Computed values

transition-state theory on ωB97M-V//r2SCAN+rVV10 predicts that the reaction O-H* + Hf(MeCp)2Me2 → O-Hf(MeCp)2Me* + CH4 (Hf(MeCp)2Me2 = dimethylbis(methylcyclopentadienyl)hafnium) at a full inhibitor layer of bis(dimethylamino)dimethylsilane (bound by SiMe2(NMe2)2 + H* → SiC4H12N* + C2H7N; 2.1 per nm²) on a-SiO2 (4.1 OH/nm²) (in-plane cell area 1.45 nm², pressure of the gas 10 Pa) (remark: not checked against measurements; one patch of a glass that a learned potential made; the slab has a lower form; with estimated vibrations) has a log10 of the net rate per site in s⁻¹, ignoring competing reactions (150 °C) of -9.8, a log10 of the net rate per site in s⁻¹, ignoring competing reactions (250 °C) of -8.5 and a log10 of the net rate per site in s⁻¹, ignoring competing reactions (350 °C) of -7.6.
transition-state theory on rev-vdW-DF2//r2SCAN+rVV10 gives the reaction Hf(NMe2)4 → C8H23HfN4* + H* (by C-H scission; Hf(NMe2)4 = tetrakis(dimethylamido)hafnium) at a full inhibitor layer of aniline (bound by aniline → C6H6N* + ½ H2; 1.9 per nm²), less one molecule per cell, on bare ruthenium(0001) (in-plane cell area 1.57 nm², pressure of the gas 10 Pa) (remark: not checked against measurements; with estimated vibrations) a log10 of the net rate per site in s⁻¹, ignoring competing reactions (150 °C) of 4.1, a log10 of the net rate per site in s⁻¹, ignoring competing reactions (250 °C) of 4.1 and a log10 of the net rate per site in s⁻¹, ignoring competing reactions (350 °C) of 4.0.
transition-state theory on ωB97M-V//r2SCAN+rVV10 predicts that the reaction O-[C3H9Si]* + Hf(NMe2)4 → O-Hf(NMe2)3* + [C3H9Si]NMe2 (Hf(NMe2)4 = tetrakis(dimethylamido)hafnium) at a full inhibitor layer of (dimethylamino)trimethylsilane (bound by SiMe3(NMe2) + H* → SiC3H9* + C2H7N; 2.5 per nm²), less one molecule per cell, on a-HfO2 (6.7 OH/nm²) (in-plane cell area 1.19 nm², pressure of the gas 10 Pa) (remark: not checked against measurements; from a constrained structure, not a true saddle; one patch of a glass that a learned potential made; other bonds change too; with estimated vibrations) has a log10 of the net rate per site in s⁻¹, ignoring competing reactions (150 °C) of -14.3, a log10 of the net rate per site in s⁻¹, ignoring competing reactions (250 °C) of -13.0 and a log10 of the net rate per site in s⁻¹, ignoring competing reactions (350 °C) of -12.2.
transition-state theory on ωB97M-V//r2SCAN+rVV10 predicts that the reaction SiMe2(C2H4CF3)(NMe2) → SiMe2(C2H4CF3)* + NMe2* (SiMe2(C2H4CF3)(NMe2) = (dimethylamino)dimethyl(3,3,3-trifluoropropyl)silane) on amorphous Al2O3 with 7.2 OH per nm² (1.11 nm² cell, gas at 10 Pa) (remark: r2SCAN+rVV10 missed its lab check on sticking probabilities; crowded by its periodic images; one patch of a glass that a learned potential made; other bonds change too; the product can fall back, so it assumes a further step that takes 1 s; the slab has a lower form; with estimated vibrations) has a log10 of the net rate per site in s⁻¹, ignoring competing reactions (150 °C) of -19.2, a log10 of the net rate per site in s⁻¹, ignoring competing reactions (250 °C) of -18.6, a log10 of the net rate per site in s⁻¹, ignoring competing reactions (350 °C) of -18.6 and a log10 of the net rate per site in s⁻¹, ignoring competing reactions (450 °C) of -18.6.